Formula & Symmetry & System & Functional & Result \\
\hline
MoO$_8$WZr & No. 8 & pressure: 12 GPa & MGGAC & m$_h$* (harmonic average over directions) 1.796 mₑ \\
AgAu$_2$FrK$_2$P$_2$ & No. 12 & - & r²SCAN0 & calculated E$_g$ (direct) 2.257 eV; median optical transition energy 5.129 eV \\
BiCo$_3$ & No. 139 & - & DFT (r2SCAN) & longitudinal acoustic velocity (polycrystalline average) 3.762 km/s; polycrystalline transverse sound velocity 1.588 km/s; Debye temperature derived from elastic moduli 220.5 K \\
WReSe4 & - & sheet & DFT (r2SCAN) & average nearest-neighbour interatomic distance 2.514 Å; vertical distance between the top and bottom atoms 3.539 Å; unit-cell parameter a 3.253 Å; lattice constant b 5.801 Å; ⟨d⟩ from the W site to its 6 NNs 2.554 Å \\